Computed values

- one HF molecule on free-standing graphene with a divacancy whose 4 rim atoms are replaced by O, in the physisorbed state: r2SCAN+rVV10 distance of its centre of mass from the sheet's mid-plane 2.19 Å, lateral distance of its centre of mass from the defect's centre 0.26 Å, angle between the line from the molecule's F to its H and the normal that points away from the sheet 164 degrees, Bader charge of the molecule -0.02 e, shortest distance from the molecule's H to the sheet's O 2.05 Å, F-H bond length in the molecule 0.939 Å
- one HF molecule on free-standing monolayer h-BN with a triangular nine-atom hole (six B and three N) whose 9 rim atoms each carry one H, in its physisorption well on the way out: r2SCAN+rVV10 distance of its centre of mass from the sheet's mid-plane 1.73 Å, lateral distance of its centre of mass from the defect's centre 1.39 Å, angle between the line from the molecule's F to its H and the normal that points away from the sheet 120 degrees, Bader charge of the molecule -0.07 e, shortest distance from the molecule's H to the sheet's N 1.75 Å, F-H bond length in the molecule 0.964 Å
- one NO molecule on free-standing pristine hexagonal bilayer SiO2, in its physisorption well on the way out: r2SCAN+rVV10 distance of its centre of mass from the sheet's mid-plane 4.34 Å, angle between the line from the molecule's N to its O and the normal that points away from the sheet 49 degrees, Bader charge of the molecule 0.00 e, shortest distance from the molecule's N to the sheet's O 3.15 Å, shortest distance from the molecule's O to the sheet's O 3.16 Å, N-O bond length in the molecule 1.158 Å
- one H2 molecule on free-standing monolayer 1H-MoS2 with one Mo vacancy, dissociated and chemisorbed: r2SCAN+rVV10 (remark: one such state, which may not be the lowest) distance of its centre of mass from the sheet's mid-plane 0.00 Å, lateral distance of its centre of mass from the defect's centre 0.62 Å, Bader charge of the molecule's atoms together 0.11 e, shortest distance from the molecule's H to the sheet's S 1.36 Å, H-H distance between the molecule's formerly bonded atoms 2.622 Å, largest displacement of an atom of the sheet 0.10 Å